{"formula": "EI fragmentation Se(CF3)Cl + e⁻ → [CF3]⁺ + SeCl + 2e⁻ (gas phase)", "xc": "ωB97M-V//ωB97X-D3(BJ)", "remark": "not checked against measurements", "thermochemical threshold energy at 0 K [eV]": 11.45}
{"formula": "second transition state for W–O bond cleavage in WO2(OH)-OWO2OH (WO3 cluster model) by HBr in aqueous solution", "case": "3 further explicit waters, etchant at 1 mol/L, its parts already together, a path on which the metal first binds the new group; at this point: W-O breaks", "xc": "ωB97M-V/SMD//B3LYP-D4", "intrinsic atomic orbital charge on the central W [e]": 1.95, "intrinsic atomic orbital charge on the leaving O [e]": -0.81}
{"formula": "Cu(111) with no preadsorbed species", "case": "band of the skeletal bend at CH bonded to two C (mixed with the bend of CH bonded to two C and Cu; C-C stretch of CH bonded to two C; the 2nd highest in wavenumber of 5 such; one mode per cell) at the reacting site after the step aniline → NHPh* + H* (aniline dissociates at a bond to H), cell area 0.9 nm²", "xc": "GGA-PBEsol", "remark": "not checked against measurements; the product may have lower forms", "infrared intensity (per cell, field normal to the surface) [km/mol]": 0.3}
{"formula": "an isolated pair of neutral Hf and Pt atoms", "case": "lowest electronic state found, classical scattering by the repulsive part of the potential, by centre-of-mass energy", "xc": "scalar-relativistic r2SCAN", "remark": "not checked against measurements", "momentum-transfer cross section (at 100 eV) [Å²]": 5.15, "momentum-transfer cross section (at 300 eV) [Å²]": 3.53, "momentum-transfer cross section (at 1000 eV) [Å²]": 2.15, "momentum-transfer cross section (at 3000 eV) [Å²]": 1.28}
{"formula": "wurtzite Ga0.75Sc0.25N with O on 12.5% of the anion sites and compensating vacancies on 4.17% of the cation sites", "case": "stress-free, one quasi-random Ga34Sc12N42O6 cell", "xc": "GGA-PBEsol", "remark": "the same calculation in r2SCAN+rVV10 missed its lab check", "optical permittivity perpendicular to c": 5.80, "optical permittivity along c": 5.86}
{"formula": "Si(001) 2×1 surface, H-terminated away from the reaction site, with one Ge atom in the nearest top-layer site of the same kind not bonded to the reaction site", "case": "reaction SiH2Cl2(g) → SiH2Cl* + Cl* (dissociative adsorption) at the two atoms of one dimer (bare Si and bare Si), 2.36 nm² surface cell", "xc": "HSE06-D3(BJ)//r2SCAN+rVV10", "remark": "r2SCAN+rVV10 missed its lab check on barriers", "activation barrier (from the adsorbed state) [eV]": 0.01, "transition-state energy (relative to the separated reactants) [eV]": -0.52, "reverse barrier [eV]": 1.98, "overall barrier (largest rise from any state to a later one) [eV]": 0.01}
{"formula": "clean Si(100)-p(2×2) with buckled dimers", "case": "C atom (bonded to 3 H and N; one of 2 alike) of intact adsorbed SiH3(NMe2), surface concentration Γ = 0.85 nm⁻²", "xc": "HSE06 ΔSCF on r2SCAN+rVV10 geometries", "remark": "not checked against measurements; at best metastable, as a reacted form is lower", "core-level C 1s binding-energy shift (relative to C bonded to 3 H and N in gaseous SiH3(NMe2)) [eV]": -0.56}
{"formula": "low-density amorphous structure of InGaZnO4 at 5.53 grams per cubic centimetre", "case": "O atom (bonded to 3 In and 1 Zn; 2.79 Å from the defect) at an O vacancy (charge 0; the missing O was bonded to 4 In; nearest metals In at 2.0 Å, In at 2.1 Å, In at 2.5 Å, In at 2.5 Å and Ga at 3.5 Å)", "xc": "r²SCAN", "remark": "such values missed their lab check; a learned potential made the glass", "quadrupole coupling C_Q of ¹⁷O [MHz]": -1.68, "field-gradient asymmetry η": 0.60}
{"formula": "methylated amorphous SiO2 (a model of SiOCH), with 2.8 Si-CH3 and 1.4 OH per nm²", "case": "bis(ethylcyclopentadienyl)ruthenium adsorbed on a full inhibitor layer of HCOOH (bound by HCOOH + OH* → CHO2* + H2O; 1.4 per nm²), 1.45 nm² cell", "xc": "optB88-vdW//r2SCAN+rVV10", "remark": "not checked against measurements; one patch of a glass that a learned potential made; the slab may have a lower form", "molecular adsorption energy (negative if bound) [eV]": -0.91}
{"formula": "a-Ga-Zn-O (Ga:Zn = 1:1) containing an O_i defect", "case": "site of a peroxide dumbbell at defect charge 0, one O lying 1.88 Å from Ga and 1.99 Å from Zn, its partner 1.98 and 1.98 Å from two Zn atoms", "xc": "HISS", "remark": "a learned potential made the glass; not checked against measurements, and a related check on crystals missed; a single hole may be bound too weakly; one site in one model", "effective correlation energy U [eV]": -0.71}
{"formula": "La/F co-substituted rutile TiO2 (2 Ti-site La and 2 O-site F per 8 f.u.)", "case": "most stable of the configurations considered, sp. gr. P1, a ≤ b (ideal rutile axes), single domain at 0 K, cell fixed at its stress-free shape and volume", "xc": "r2SCAN+rVV10 with PBEsol's Born charges and ε∞", "remark": "this method missed its lab check; the rutile cell is partly reconstructed; undoped rutile TiO2 comes out much too soft", "permittivity between fields of ±1 MV/cm (along c)": 47.4, "polarization induced by 1 MV/cm (along c, in the stiffer sense) [μC/cm²]": 3.92, "energy density stored at 1 MV/cm (along c, in the stiffer sense) [J/cm³]": 1.93, "polarization induced by 1 MV/cm (along c, in the softer sense) [μC/cm²]": 4.29, "energy density stored at 1 MV/cm (along c, in the softer sense) [J/cm³]": 2.17}
{"formula": "surface step CHCHCHCHCHO* + O* → CCHCHCHCHO* + OH* on the (111) face of nickel", "xc": "optB88-vdW//rev-vdW-DF2", "remark": "not checked against measurements", "reaction energy (each species adsorbed separately) [eV]": 0.18}
{"formula": "the reaction Mo(N(CH3)2)(NH2)* → Mo(N(CH3)2)* + NH2* on Mo/N-terminated β-Mo2N(001)", "xc": "r2SCAN+rVV10//rev-vdW-DF2", "remark": "this method puts whole depositions too far uphill", "reaction energy (each species adsorbed separately) [eV]": 0.96}
{"formula": "amorphous InGaO_x (In/Ga = 1/1)", "case": "O atom (bonded to 2 In and 1 Ga at 1.84 to 2.18 Å) (the higher in coupling of 2 such), non-defective cell, melt-quench realization 3", "xc": "r²SCAN", "remark": "such values missed their lab check; a learned potential made the glass; the sign means little, as η is near 1", "quadrupole coupling C_Q of ¹⁷O [MHz]": 4.66, "field-gradient asymmetry η": 0.91}
{"formula": "SiF3N(CH3)2* dissociation to SiF2N(CH3)2* + F* on Ni-terminated δ-Ni2Si(100) (cell axes ordered b < a < c)", "xc": "optB88-vdW//rev-vdW-DF2", "remark": "not checked against measurements", "reaction energy (each species adsorbed separately) [eV]": -0.08}
{"formula": "amorphous Si3N4 surface with 4.3 NH2 nm⁻² and 4.3 NH nm⁻²", "case": "reaction CH3O3S* + H2 → MeSO3H + H* at a full inhibitor layer of methanesulfonic acid (bound by MeSO3H + NH2* → CH3SO3* + NH3; 3.4 per nm²), 1.16 nm² supercell, gas pressure 10 Pa", "xc": "transition-state theory on r2SCAN+rVV10", "remark": "this method missed its lab check on layers' densities and losses; its edge-sharing tetrahedra may be unusually reactive; one patch of a glass that a learned potential made; the slab has a lower form", "log10 of the rate constant of desorption of the gaseous product in s⁻¹ (250 °C)": 10.8, "log10 of the reaction probability per collision (250 °C)": -23.5}
{"formula": "Mg6/W(110)", "case": "minimum-energy configuration found, non-reacted with the surface", "xc": "r2SCAN+rVV10", "remark": "this method missed its lab check; a larger cell may hold a lower, longer shape", "binding energy per atom against isolated adatoms (positive if bound) [eV]": 0.09, "energy to detach one atom as an isolated adatom [eV]": 0.17, "energy per atom relative to the bulk metal [eV]": -0.70, "binding energy per atom against free atoms (positive if bound) [eV]": 2.52, "energy to split into adsorbed clusters of 4 and 2 atoms [eV]": 0.32, "energy to split into adsorbed clusters of 3 and 3 atoms [eV]": 0.29}
{"formula": "amorphous InZnO_x (In/Zn = 1/1)", "case": "90 O atoms, non-defective cell, melt-quench realization 1", "xc": "HSE06 on r2SCAN geometries", "remark": "such values missed their lab check; a learned potential made the glass", "mean size of the quadrupole coupling C_Q of ¹⁷O (over all) [MHz]": 2.71, "mean size of the quadrupole coupling C_Q of ¹⁷O (over the 18 bonded to 3 metals) [MHz]": 4.53, "mean size of the quadrupole coupling C_Q of ¹⁷O (over the 71 bonded to 4 metals) [MHz]": 2.27}
{"formula": "isolated system of one neutral sodium atom and one neutral bromine atom", "case": "lowest electronic state obtained, classical binary collision, repulsive part of the potential only, energy in the centre-of-mass frame", "xc": "scalar-relativistic Hartree-Fock", "remark": "not checked against measurements", "momentum-transfer cross section (at 100 eV) [Å²]": 3.14, "momentum-transfer cross section (at 300 eV) [Å²]": 1.79, "momentum-transfer cross section (at 1000 eV) [Å²]": 0.884, "momentum-transfer cross section (at 3000 eV) [Å²]": 0.399}
{"formula": "gas-phase dissociative electron attachment e⁻ + Sb(vinyl)Cl2 → SbCl2⁻ + C2H3", "xc": "ωB97M-V//ωB97X-D3(BJ)", "remark": "not checked against measurements; a ground state's spin is unsure", "thermochemical threshold energy at 0 K [eV]": 0.93}
{"formula": "SiHBr3* on Si-terminated HfSi(210) (cell axes b < c < a)", "xc": "r2SCAN+rVV10//rev-vdW-DF2", "remark": "the same calculation in rev-vdW-DF2 missed its lab check; some starts fell apart, so it may be short-lived", "adsorption energy (negative if bound) [eV]": -2.06, "formation energy (against HBr(g), SiH4(g) and H2(g)) [eV]": -4.46}
{"formula": "Co at a (10-13)[1-210] STGB in hcp Ru", "case": "Ru-site substitution, solute areal density 2.25 nm⁻²", "xc": "PBEsol + Landauer transport", "remark": "the same calculation in r2SCAN missed its lab check on pure metals' clean boundaries; the functionals differ widely on the added resistance; what a magnetic solute adds depends strongly on the functional; the functionals differ on the solute's moment; may not be converged; its magnetic state is unsure", "specific resistance added to the clean boundary's [fΩ m²]": 0.012, "specific resistance [fΩ m²]": 0.333, "mean electron reflection probability [%]": 36.8, "Landauer conductance per area [×10¹⁵ S/m²]": 1.105}
{"formula": "amorphous Al2O3 with 7.2 OH per nm²", "case": "reaction O-H* + HfCp(OMe)3 → O-Hf(C5H5)(OMe)2* + MeOH (HfCp(OMe)3 = (cyclopentadienyl)trimethoxohafnium), 1.11 nm² cell, gas at 10 Pa", "xc": "transition-state theory on optB88-vdW//r2SCAN+rVV10", "remark": "r2SCAN+rVV10 missed its lab check on sticking probabilities; a lower path may exist; one patch of a glass that a learned potential made; the slab has a lower form", "Arrhenius activation energy of the reaction from the adsorbed state (250 °C) [eV]": 0.10, "log10 of the rate constant of the reaction from the adsorbed state in s⁻¹ (250 °C)": 10.7, "log10 of the reverse rate constant in s⁻¹ (250 °C)": 11.7, "log10 of the reaction probability per collision (250 °C)": 0.0}
{"formula": "a-HfAl2O5", "case": "one H2O molecule, lowest-energy site in one cell, centered 0.94 Å from the nearest atom of the pristine glass, shortest contact H–O 1.38 Å", "xc": "PBE0-D3(BJ) on r2SCAN+rVV10 geometries", "remark": "not checked against measurements; a learned potential made the glass; bonds of the glass change; for the intact gas, which may also react with the glass; counted from a lower form of the glass", "solution energy (from the free gas, negative if bound) [eV]": -0.66}